Formula & System & Method & Remark & Optical effective mass of the holes [m_e] & Unscreened plasma energy [eV] \\
\hline
GaP (space group F-43m) doped with C to 1.5×10²¹ cm⁻³ (6.25% substitution of P) & without spin-orbit coupling, periodic arrangement of neutral dopant atoms, undoped bulk r2SCAN cell dimensions & TASK on r²SCAN geometries & the same calculation in HSE06 missed its lab check & 0.477 & 2.11 \\
Si$_3$Ge (P-4m2) with a substitutional Ga concentration of 1.9×10²⁰/cm³ (0.521% of Si lattice sites) & ordered alloy host, neutral periodic dopants, site surrounded by 2 Si and 2 Ge, undoped r2SCAN lattice kept, Wyckoff site symmetry mm2, no SOC & TASK on r²SCAN geometries & the same calculation in HSE06 missed its lab check; another form is close in energy, and other methods may prefer it & 0.292 & 0.944 \\